Q: What does SCAN+rVV10 give for monoclinic ordered Sc2Sn0.5Ge0.5S [P2/m, no. 10] (1:1 superlattice)?
A: The density of states within about 0.4 eV of the Fermi energy is 0.576 states/eV per atom.